DFT results

crystal; symmetry; theory; remark; result
Zn2Os2O7; I4122; r²SCAN; -; "maximum atomic magnetic moment μ_max 0.94 μ_B; magnetization 0.00 T"
Ta6ReCo6; R-3m; r²SCAN; -; "maximum atomic magnetic moment μ_max 1.06 μ_B; magnetization 0.00 T; abs((N_↑ − N_↓)/(N_↑ + N_↓)) at EF 0.00 %; energy of the lowest non-ferromagnetic order relative to the ferromagnetic state -12 meV per magnetic atom"
NaV4O8; P-1; r2SCAN+U; the magnetic order is undecided; "maximum atomic magnetic moment μ_max 1.38 μ_B; magnetization 0.40 T; energy of the lowest non-ferromagnetic order relative to the ferromagnetic state 2 meV per magnetic atom"
Ba2MoO4; I4/mmm; r2SCAN+rVV10; -; "maximum atomic magnetic moment μ_max 0.89 μ_B; magnetization 0.00 T; abs((N_↑ − N_↓)/(N_↑ + N_↓)) at EF 0.00 %; energy of the lowest non-ferromagnetic order relative to the ferromagnetic state -61 meV per magnetic atom"
CoSbF6; P1; r2SCAN+U+rVV10; -; "maximum atomic magnetic moment μ_max 2.61 μ_B; magnetization 0.00 T; energy of the lowest non-ferromagnetic order relative to the ferromagnetic state -8 meV per magnetic atom"
Th2TcFe; Amm2; r²SCAN; -; "maximum atomic magnetic moment μ_max 2.48 μ_B; magnetization 0.00 T; abs((N_↑ − N_↓)/(N_↑ + N_↓)) at EF 0.00 %; energy of the lowest non-ferromagnetic order relative to the ferromagnetic state -31 meV per magnetic atom"
Cu2Ni2O5; Pna21; r2SCAN+U; -; "maximum atomic magnetic moment μ_max 1.65 μ_B; magnetization 0.00 T; energy of the lowest non-ferromagnetic order relative to the ferromagnetic state -27 meV per magnetic atom"
Sc3Ge2; I4/mcm; r²SCAN; the magnetic order is undecided; "maximum atomic magnetic moment μ_max 0.09 μ_B; magnetization 0.04 T; abs((N_↑ − N_↓)/(N_↑ + N_↓)) at EF 10 %; energy of the lowest non-ferromagnetic order relative to the ferromagnetic state 1 meV per magnetic atom"